First-principles data

## (112̄0) Mn₂FeCo surface (R3m), 4.9-Å-thick slab
GGA-PBEsol results
remark: doubtful
surface energy: 3.16 J m-2